First-principles data

Task: estimate the ωB97M-V//ωB97X-D3(BJ) result for gaseous Al(OSiH3) (name: (siloxo)aluminium) (remark: not checked against measurements).
Answer: vertical ionization energy 9.20 eV and adiabatic ionization energy 9.00 eV

Q: What does DFT (PBEsol) give for the band of the Si-Si stretch of Si bonded to C, two Cl and Si (mixed with the symmetric Si-Cl stretch of Cl bonded to Si; motion of the slab's own bonds; one mode per cell) at the reacting site after the step Si-H* + Si(nPr)Cl3 → Si-Si(nPr)Cl2* + HCl on Si(100)-(2×1), with one H on each dimer atom (1.2 nm² cell) (remark: the product may have lower forms)?
A: The harmonic wavenumber is 431 cm-1.

Q: What does hybrid DFT (HSE06) give for the V_O–V_Hf pair in monoclinic HfO₂ (charge -1, spin 1/2, on the O site with 3 Hf at a mean 2.08 Å, about C1 symmetry, nucleus: O with 3 Hf at 2.04 to 2.11 Å, 2.55 Å from the atom with the most spin) (remark: this charge is never the stable one; the sign means little, as η is near 1)?
A: The quadrupole coupling eQVzz/h of ¹⁷O is -0.83 MHz and the field-gradient asymmetry η is 0.99.

Q: What does PBEsol on HSE06 geometries give for the model's 14 N atoms bonded to two Si and one Ga in the amorphous Si3N4 in a stack of Si₃N₄ on (11̄00)-oriented GaN (remark: atoms' shifts narrowly missed their lab check; one small model of the interface; includes this model's interface dipole)?
A: The mean initial-state N 1s binding-energy shift (relative to the mean line inside the GaN) is -1.31 eV, the lowest initial-state N 1s binding-energy shift (relative to the mean line inside the GaN) is -1.79 eV and the highest initial-state N 1s binding-energy shift (relative to the mean line inside the GaN) is -0.55 eV.

Task: estimate the rev-vdW-DF2 result for SiFN(CH₃)₂(ads) → SiN(CH₃)₂(ads) + F(ads) on Si-terminated tetragonal MoSi₂(112).
Answer: Si-F distance in the transition state (breaking bond) 1.87 Å, magnitude of the transition state's imaginary frequency (rigid slab) 151 cm-1, net Bader charge on the adsorbate in the transition state -0.25 e and zero-point correction to the forward barrier -0.05 eV

Q: What does ωB97M-V/SMD//B3LYP-D4 give for the aqueous reaction SiF(OSiH3)3 + H3PO4 → HF + Si(OSiH3)3(OP(O)(OH)2) (undissociated molecules at 1 mol/L in pure water, no explicit solvent) (remark: checked against only a few measurements; the continuum hydrates HF too weakly)?
A: The Gibbs energy of reaction at 25 °C is 39.0 kJ/mol and the electronic energy of reaction is 20.1 kJ/mol.

Task: estimate the DFT (r2SCAN) result for an In atom (bonded to 5 O at 2.05 to 2.23 Å) in amorphous In-Ga-Zn oxide (In:Ga:Zn = 10:1:1) (defect-free, quenched sample 4) (remark: such values missed their lab check, which had only other elements; a learned potential made the glass).
Answer: quadrupole coupling C_Q of ¹¹⁵In 112 MHz and field-gradient asymmetry η 0.58

Task: estimate the HSE06 on r²SCAN geometries result for an O atom (bonded to 2 In and 2 Zn; 3.37 Å from the defect) at interstitial H (charge +1; as a hydroxyl; nearest metals Zn at 2.5 Å, In at 2.6 Å, In at 2.6 Å, Zn at 2.6 Å and Zn at 2.9 Å) in amorphous In-Zn oxide (In:Zn = 1:1) (remark: such values missed their lab check; a learned potential made the glass; includes a lasting rearrangement of the glass).
Answer: quadrupole coupling C_Q of ¹⁷O 1.55 MHz

Q: What does transition-state theory on rev-vdW-DF2//r²SCAN+rVV10 give for tetrakis(dimethylamido)hafnium adsorbed on a full inhibitor layer of bis(dimethylamino)dimethylsilane (bound by SiMe2(NMe2)2 → SiC6H17N2* + ½ H2; 1.2 per nm²) on bare Pt(111) (1.67 nm² cell) (remark: not checked against measurements; with estimated vibrations)?
A: The log10 of the rate constant of molecular desorption in s⁻¹ (150 °C) is 11.2.

Q: What does PBEsol ΔSCF on r²SCAN+rVV10 geometries give for a Cl atom (bonded to 3 Mo of the surface) of reacted HfCl4 (split into Cl3Hf (on Mo and O) and Cl (on Mo)) on O-covered Mo(110) (0.50 ML, threefold sites, 2×1) (surface concentration Γ = 0.89 nm⁻²) (remark: not checked against measurements; other products may be lower)?
A: The core-level Cl 2p3/2 binding-energy shift (relative to Cl bonded to Hf in gaseous HfCl4, after adding the adsorbate-free surface's work function) is -2.03 eV.

Task: estimate the RPBE//rev-vdW-DF2 result for the reaction CH3NH2* → CH3* + NH2* on Si-terminated TaSi2(10-12) (remark: not checked against measurements).
Answer: reaction energy (each species adsorbed separately) -1.01 eV

Q: What does r²SCAN with HSE06 band edges give for Li_Ge in tetragonal GeSi₃ [#115] (alloy with ordered site occupancies, growth conditions best suited to forming the defect, μ_Li − μ_Li(elemental) = -0.6 eV, μ_Ge − μ_Ge(elemental) = 0 eV) (remark: the defect may not keep this charge in a larger cell; an unsure finite-size correction; not checked against measurements)?
A: The formation energy with Fermi level at valence band top (charge -3) is 6.90 eV.

Task: estimate the scalar-relativistic ωB97M-V result for a two-atom system of uncharged Mg and Ru in free space (lowest-energy state found, zero impact parameter, as a function of c.m. collision energy) (remark: not checked against measurements).
Answer: distance of closest approach (at 1000 eV) 0.504 Å and distance of closest approach (at 3000 eV) 0.3347 Å

Q: What does ωB97M-V//ωB97X-D3(BJ) give for the gas-phase dissociation SiCpMe3⁺ → SiMe3⁺ + Cp (remark: not checked against measurements)?
A: The dissociation energy at 0 K is 1.61 eV.

Q: What does CCSD(T)//ωB97X-D3(BJ) give for gaseous RuHCl3 (name: trichlorohydridoruthenium) (remark: not checked against measurements; a ground state's spin is unsure)?
A: The vertical ionization energy is 9.49 eV, the adiabatic ionization energy (the cation is rearranged) is 9.57 eV, the adiabatic electron affinity is 3.35 eV and the anion vertical detachment energy is 3.61 eV.

Q: What does CCSD(T)//ωB97X-D3(BJ) give for the gas-phase dissociative ionization e⁻ + Al(NH2)2 → Al(NH2)⁺ + NH2 + 2 e⁻ (remark: not checked against measurements)?
A: The thermochemical threshold energy at 0 K is 11.10 eV.

Q: What does r²SCAN+rVV10//rev-vdW-DF2 give for CH₂CN adsorbed on the N/Ti-terminated TiN(100) surface (remark: the same calculation in rev-vdW-DF2 missed its lab check)?
A: The formation energy (against CH4(g), NH3(g) and H2(g)) is 2.74 eV.

Q: What does PBEsol ΔSCF on r²SCAN+rVV10 geometries give for a Si atom (bonded to H and 3 Cl, and to O and Ir of the surface) of intact adsorbed SiHCl3 on Ir(111)-(2×2) with 0.25 ML of O in fcc sites (surface concentration Γ = 0.98 nm⁻²) (remark: its lab check passed, but had no case like this; partly dissociated, with a bond stretched by over 18%; at best metastable, as a reacted form is lower)?
A: The core-level Si 2p3/2 binding energy (from the Fermi level, calibrated to one measured line) is 101.02 eV.

Q: What does rev-vdW-DF2 give for the reaction Al(CH3CH(CH2)CH3)2* + TiBr4* → Al(CH3CH(CH2)CH3)2Br* + TiBr3* on Al-terminated Al3Ti(110) (remark: this method puts whole depositions too far uphill; the program warned about an electronic state)?
A: The reaction energy (each species adsorbed separately) is 0.25 eV.

Task: estimate the ωB97M-V/C-PCM//B3LYP-D4 result for aqueous-phase OH⁻ attack cleaving the Si–O linkage of a SiF₃-OAs(OH)₂ cluster representing arsenic-doped oxide (3 added explicit waters, c(etchant) = 1 mol/L, along the associative path) (remark: this method missed its lab check; in ωB97M-V/SMD it lies below a neighboring minimum, so is no barrier from that side).
Answer: Gibbs energy of the fourth transition state relative to the separated reactants (H transfer, 25 °C) -32.1 kJ/mol and Gibbs energy of the fifth transition state relative to the separated reactants (Si-O breaks and H transfer, 25 °C) -33.2 kJ/mol

Q: What does r²SCAN+rVV10 give for a surface In atom (bonded to 3 F and 3 O; 1.8 Å below the surface's top heavy atom) of surface-fluorinated (111)-oriented bixbyite In₂O₃ (fluorine areal density 10.1 nm⁻²) (remark: one of several forms of this termination)?
A: The shortest bond length In-F is 1.96 Å, the longest bond length In-F is 2.28 Å, the shortest bond length In-O is 2.12 Å and the longest bond length In-O is 2.32 Å.

Task: estimate the LAK + Boltzmann transport with a constant relaxation time result for monoclinic Ni₄B₃ [#15] (r²SCAN geometry, b < a < c setting) (remark: the same calculation in r2SCAN missed its lab check on Hall coefficients for a constant mean free path; a component's sign depends on the scattering that is assumed).
Answer: ordinary weak-field Hall coefficient at 295 K (negative if electron-like) (averaged over directions) 0.486 ×10⁻¹⁰ m³/C

Q: What does r²SCAN-D4//ωB97X-D3(BJ) give for the gas-phase ion-pair formation e⁻ + OCH2CF3 → CF3⁻ + HCHO⁺ + e⁻ (parent molecule: 2,2,2-trifluoroethoxyl radical) (remark: not checked against measurements)?
A: The thermochemical threshold energy at 0 K is 9.95 eV.

Task: estimate the PBEsol ΔSCF on r²SCAN+rVV10 geometries result for a surface Ru atom (bonded to H, O and 9 Ru; 1.1 Å below the adsorbate-free surface's top heavy atom; one of 2 alike) beside the adsorbed product of the step N2H4 → NHNH2* + H* (N2H4 dissociates at a bond to H) on Ru(0001) surface with a 1/4 ML p(2×2) oxygen adlayer in hcp hollow sites (surface concentration Γ = 0.99 nm⁻²) (remark: the product may have lower forms).
Answer: core-level Ru 3d5/2 binding energy (from the Fermi level, calibrated to one measured line) 280.05 eV and core-level Ru 3d5/2 binding-energy shift (relative to the substrate's own line) 0.06 eV